First-principles data

Formula; System; Theory; Remark; Result
beta-Si3N4; phosphorus atom occupying a nitrogen lattice site, N site type: 3 × Si at mean 1.74 Å, spin polarization 1 μB at q = -1 and 0 μB at q = -2, metastable minimum used for q = -2; HISS; "one charge is never the lowest (negative U); this method missed its lab check"; "ε(−/2−) − E_v 5.86 eV; E_c − ε(−/2−) 0.76 eV"
Cu(111) (clean); "band of the S-C stretch of CH2 bonded to C and S (mixed with the skeletal bend at CH2 bonded to C and S; one mode per cell) at the reacting site after the step EtSH → SEt* + H* (EtSH dissociates at a bond to H), computational cell 0.9 nm² in area"; rev-vdW-DF2; the product may have lower forms; average length of the stretching bonds 1.866 Å
W(110) with 3.5 Cl/nm² on the terrace; etch step *WOCl2 + *Cl → WOCl3(g) (the W is an adatom, and takes Cl from the terrace), periodic surface cell, 1.13 nm² in area; rev-vdW-DF2//r2SCAN+rVV10; "not checked against measurements; the product is barely a minimum"; ΔE to the adsorbed final state, prior to desorption 0.54 eV
gaseous Mo(cod)(CO); name: carbonyl(1,5-cyclooctadiene)molybdenum; binary-encounter-Bethe (BEB) theory on Hartree-Fock orbitals with an ωB97M-V threshold; "not checked against measurements; Hartree-Fock's electronic state may differ from DFT's"; "total electron-impact ionization cross section Q_ion(8 eV) 0.618 Å²; total electron-impact ionization cross section Q_ion(10 eV) 1.89 Å²; total electron-impact ionization cross section Q_ion(12 eV) 3.54 Å²; total electron-impact ionization cross section Q_ion(15 eV) 6.39 Å²; total electron-impact ionization cross section Q_ion(20 eV) 12.0 Å²; total electron-impact ionization cross section Q_ion(30 eV) 20.4 Å²"